The reaction O-H* + HfCp(NMe2)3 → O-Hf(C5H5)(NMe2)2* + HNMe2 (HfCp(NMe2)3 = (cyclopentadienyl)tris(dimethylamido)hafnium) at a full inhibitor layer of 1,2,4-triazole (bound by triazole + OH* → C2H2N3* + H2O; 3.4 per nm²), less one molecule per cell, on amorphous SiO$_2$ with 4.1 OH/nm² (1.45 nm² surface unit cell, gas-phase pressure of 10 Pa) was studied in transition-state theory on rev-vdW-DF2//r2SCAN+rVV10 (remark: not checked against measurements; from a constrained structure, not a true saddle; one patch of a glass that a learned potential made; the slab has a lower form; with estimated vibrations), where its log10 of the net rate per site in s⁻¹ at 150 °C, ignoring competing reactions equals -3.4, its log10 of the net rate per site in s⁻¹ at 250 °C, ignoring competing reactions equals -3.7 and its log10 of the net rate per site in s⁻¹ at 350 °C, ignoring competing reactions equals -3.9.